Calculated properties

With r2SCAN, we obtain for Sb2ScAlO6 (R3m) (+0.75% shear strain between [1-100] and [0001]) a strain energy of 0.064 meV/atom and a tangential stress of 0.193 GPa.
With r2SCAN, we obtain for Rb₃KSeTe (No. 160) a density of 2.992 g/cc, a mean nearest-neighbour (NN) spacing of 3.489 angstrom, a unit-cell parameter a of 5.815 angstrom, a c-axis lattice parameter of 28.55 angstrom, a Rb–neighbour distance averaged over the 4 closest atoms of 3.571 angstrom and a K–neighbour distance averaged over the 4 closest atoms of 3.547 angstrom.